Calculated properties

AsCaO8PZr [No. 119] / DFT-r2SCAN / bulk modulus B0: 156 GPa
Si5As3H [P-3m1] / DFT-r2SCAN / bulk modulus B0: 26 GPa
Al18Hf3MgZn2 [No. 25] / DFT-r2SCAN / bulk modulus B0: 100 GPa
As2La4Se3 [No. 71] / DFT-r2SCAN / bulk modulus B0: 51 GPa
Mg2MnGeO6 [R3] / r²SCAN+U / bulk modulus B0: 185 GPa
Co5Cr2Ge5TiW2 [No. 44] / DFT-r2SCAN / bulk modulus B0: 176 GPa
NS2Ti2 [No. 164] / DFT-r2SCAN / bulk modulus B0: 54 GPa
double perovskite CoNbO6Sr2 [No. 225] / DFT-r2SCAN / bulk modulus B0: 188 GPa
In4Si6Te2TiZr3 [No. 38] / DFT-r2SCAN / bulk modulus B0: 55 GPa
IrTe3 [No. 204] / r²SCAN+rVV10 / bulk modulus B0: 85 GPa
O16Re2W3 [No. 5] / r²SCAN+U+rVV10 / bulk modulus B0: 35 GPa
Na3Li2NbO4(O2) [C2/c] / DFT-r2SCAN / bulk modulus B0: 53 GPa
LaGd5Al6O18 [P21/m] / DFT-r2SCAN / bulk modulus B0: 200 GPa
Lu2PbSe4 [No. 62] / r²SCAN+rVV10 / bulk modulus B0: 59 GPa
Sr2ThAs2Se [P-3m1] / DFT-r2SCAN / bulk modulus B0: 57 GPa
CsNaBiS2 [Pc] / r²SCAN+rVV10 / bulk modulus B0: 18 GPa
GaO3V [No. 2] / r²SCAN+U / bulk modulus B0: 176 GPa
N10Pb2S3Sc14 [No. 187] / DFT-r2SCAN / bulk modulus B0: 133 GPa
chalcopyrite As2MgSi [No. 122] / r²SCAN+rVV10 / bulk modulus B0: 67 GPa
Mg3Mn2N10Ti5 [No. 11] / DFT-r2SCAN / bulk modulus B0: 224 GPa
Ca3CdS4 [No. 221] / r²SCAN+rVV10 / bulk modulus B0: 67 GPa
HfPd3 [No. 139] / DFT-r2SCAN / bulk modulus B0: 190 GPa
GaKSi2Te6 [No. 140] / DFT-PBEsol / bulk modulus B0: 12 GPa
HO6PTeZn [No. 4] / r²SCAN+D4 / bulk modulus B0: 54 GPa
Na2O4W [No. 15] / DFT-r2SCAN / bulk modulus B0: 33 GPa
Mg3Sc2Sn3 [No. 193] / DFT-r2SCAN / bulk modulus B0: 55 GPa
MoGe2 [Fddd] / DFT-r2SCAN / bulk modulus B0: 144 GPa
C3Ga2Li3 [No. 164] / r²SCAN+rVV10 / bulk modulus B0: 72 GPa
Mg3Cd5O8 [R-3m] / DFT-r2SCAN / bulk modulus B0: 152 GPa
Al13MgNaTe20 [No. 1] / r²SCAN+rVV10 / bulk modulus B0: 24 GPa
Pb2BeSi2O7 [P-421m] / DFT-r2SCAN / bulk modulus B0: 100 GPa
GaHf2GeTe2 [P63/mmc] / r²SCAN+rVV10 / bulk modulus B0: 61 GPa